## trigonal Sn5C3Ge2 (space group P3m1, #156)
GGA-PBEsol results
density of electronic states g(E) within roughly 0.2 eV on either side of the Fermi level: 0.170 states/eV per atom

## BaPtCdGa2 (space group I-4m2), -0.75% uniaxial strain along [110]
GGA-PBEsol results
density of electronic states g(E) within roughly 0.2 eV on either side of the Fermi level: 0.670 states/eV per atom
strain energy: 0.141 meV atom⁻¹
applied uniaxial stress (σ > 0 for tension): -0.275 GPa